{"compound": "HfZrO4", "space_group": "Pc", "system": "Ga on Hf's site next to W on Hf's site, polar orthorhombic phase, Hf and Zr in alternate (001) planes, charge -1, spin 1, about C1 symmetry, nucleus: Zr with 7 O at 2.08 to 2.29 Å, 3.38 Å from the atom with the most spin", "method": "r2SCAN on HSE06 geometries", "site spin magnetisation (Voronoi-cell integration) [electrons]": 0.009}
{"compound": "4H-SiC", "space_group": "P63mc", "system": "vanadium (V, which isn't a vacancy) on Si's site next to a vacancy of C, 4H polytype, charge +2, spin 1/2, on the hexagonal site of C and the quasi-cubic site of Si, about Cs symmetry, nucleus: Si with 4 C at 1.88 to 1.91 Å, 3.31 Å from the atom with the most spin", "method": "PBEsol on HSE06 geometries", "site spin magnetisation (Voronoi-cell integration) [electrons]": 0.010}
{"compound": "orthorhombic hafnium oxide (HfO2)", "space_group": "Pca21", "system": "Si(Hf)-C(O) pair, charge +1, spin 1/2, on the O site with 4 Hf at a mean 2.18 Å, about C1 symmetry, nucleus: Hf with 6 O at 1.99 to 2.28 Å and 1 C at 2.35 Å, 2.35 Å from the atom with the most spin", "method": "DD-PBE0 on HSE06 geometries", "remark": "the electron may be partly the host's own", "site spin magnetisation (Voronoi-cell integration) [electrons]": -0.002}
{"compound": "Si-I", "system": "S(Si)-Pt(Si) pair, charge 0, spin 1, about C3v symmetry, nucleus: Si with 4 Si at 2.36 Å, 7.7 Å from the atom with the most spin, mean of 6 alike", "method": "PBEsol on HSE06 geometries", "remark": "the ground state is unsure; a mean over unlike nuclei or directions; not a gapped ground state in this method; sensitive to the k-mesh", "site spin magnetisation (Voronoi-cell integration) [electrons]": 0.011}
{"compound": "monoclinic ZrO2", "system": "Nb(Zr)-Cl(O) pair, charge 0, spin 1, on the O site with 3 Zr at a mean 2.09 Å, about C1 symmetry, nucleus: Zr with 6 O at 2.04 to 2.26 Å and 1 Cl at 2.62 Å, 3.6 Å from the atom with the most spin", "method": "DD-PBE0 on HSE06 geometries", "site spin magnetisation (Voronoi-cell integration) [electrons]": 0.006}
{"compound": "wurtzite AlN", "space_group": "P63mc", "system": "Mo(Al), charge 0, spin 1/2, about Cs symmetry, nucleus: N with 3 Al at 1.87 to 1.89 Å and 1 Mo at 1.98 Å, 1.98 Å from the atom with the most spin, mean of 2 alike", "method": "r2SCAN on HSE06 geometries", "remark": "the ground state is unsure", "site spin magnetisation (Voronoi-cell integration) [electrons]": 0.063}
{"compound": "zinc-blende Si0.5Ge0.5", "space_group": "F-43m", "system": "W(i), an ordered alloy, charge +1, spin 1/2, about C3v symmetry, nucleus: Si with 4 Ge at 2.40 to 2.51 Å and 1 W at 2.44 Å, 2.44 Å from the atom with the most spin, mean of 3 alike", "method": "HSE", "remark": "sensitive to the k-mesh", "site spin magnetisation (Voronoi-cell integration) [electrons]": 0.021, "s-orbital spin population in the atom's PAW sphere [electrons]": -0.001, "Nd↑ − Nd↓ in the atom's PAW sphere [electrons]": 0.003}
{"compound": "cassiterite (SnO2)", "system": "Zn(Sn), charge -1, spin 1/2, about Cs symmetry, nucleus: Sn with 6 O at 2.06 to 2.07 Å, 3.72 Å from the atom with the most spin", "method": "r2SCAN on HSE06 geometries", "site spin magnetisation (Voronoi-cell integration) [electrons]": -0.001}
{"compound": "hexagonal La2O3", "system": "Si(La)-Ge(La) pair, charge -1, spin 1/2, about C1 symmetry, nucleus: Si with 4 O at 1.62 to 1.68 Å and 1 La at 3.22 Å, part of the defect, 4.25 Å from the atom with the most spin", "method": "r2SCAN on HSE06 geometries", "remark": "this charge is never the stable one", "site spin magnetisation (Voronoi-cell integration) [electrons]": 0.002}
{"compound": "HfSiO4", "space_group": "I41/amd", "system": "B on Si's site next to P on Si's site, charge +1, spin 1/2, about Cs symmetry, nucleus: Hf with 8 O at 2.07 to 2.34 Å, 3.91 Å from the atom with the most spin", "method": "r2SCAN on HSE06 geometries", "site spin magnetisation (Voronoi-cell integration) [electrons]": -0.001}
{"compound": "α-Al2O3", "system": "Zr(Al)-C(Al) pair, charge +1, spin 1/2, about C3 symmetry, nucleus: C with 3 O at 1.39 Å, part of the defect and with the most spin", "method": "r2SCAN on HSE06 geometries", "remark": "this charge is never the stable one", "site spin magnetisation (Voronoi-cell integration) [electrons]": 0.681}
{"compound": "zinc-blende GaP", "space_group": "F-43m", "system": "N on P's site next to a vacancy of P, charge 0, spin 1/2, about C1 symmetry, nucleus: Ga with 1 N at 2.03 Å and 3 P at 2.38 to 2.40 Å, 3.39 Å from the atom with the most spin", "method": "HSE", "remark": "this charge is never the stable one", "site spin magnetisation (Voronoi-cell integration) [electrons]": 0.015, "s-orbital spin population in the atom's PAW sphere [electrons]": 0.006, "spin-up minus spin-down p occupation in the atom's PAW sphere [electrons]": 0.010, "Nd↑ − Nd↓ in the atom's PAW sphere [electrons]": 0.003}